Calculated properties

At the RPBE//r2SCAN+rVV10 level, the reaction Ga* + 3 F* + 3 Sn(acac)2(g) → Ga vacancy + Ga(acac)3(g) + 3 SnF(acac)(g) at a top Ga atom (originally bonded to 3 F and 2 O) on (010) surface of fluorinated β-Ga2O3, 11.6 F atoms/nm² (1.37 nm^2 surface supercell) (remark: r2SCAN+rVV10 missed its lab check on which materials etch; the surface is metastable, as it has a lower form) shows an overall reaction energy per atom removed of 0.35 eV. At the rev-vdW-DF2//r2SCAN+rVV10 level, the reaction Al* + 3 F* + 2 CH3OH(g) → Al vacancy + AlF(OCH3)2(g) + 2 HF(g) at a top Al atom (originally bonded to 3 O and 3 F) on fluorinated α-Al2O3(0001), θ(F) = 15.3 nm⁻² (1.37 nm^2 surface supercell) (remark: r2SCAN+rVV10 missed its lab check on which materials etch) shows an overall reaction energy per atom removed of 4.97 eV. At the RPBE//r2SCAN+rVV10 level, the reaction Hf* + 4 F* + 2 PMe3(g) → Hf vacancy + HfF4(PMe3)2(g) at a top Hf atom (originally bonded to 6 F) on (100) HfF4 surface (1.52 nm^2 surface supercell) (remark: not checked against measurements) shows an overall reaction energy per atom removed of 0.05 eV. According to HSE06-D3(BJ)//r2SCAN+rVV10, the reaction Mg* + 2 F* + SiBr4(g) → Mg vacancy + MgFBr(g) + SiFBr3(g) at a top Mg atom (originally bonded to 5 F) on (110) MgF2 surface (1.58 nm^2 surface supercell) (remark: r2SCAN+rVV10 missed its lab check on which materials etch) has an overall reaction energy per atom removed of 5.17 eV.